DFT results

HfInS [P4/nmm] was studied in rev-vdW-DF2, where its theoretical band-gap energy equals 0.00 eV.
Ga3BP3As [Amm2] (on the lattice of Ga3BP3Sb) was studied in DFT-HSE06, where its theoretical band-gap energy equals 1.55 eV.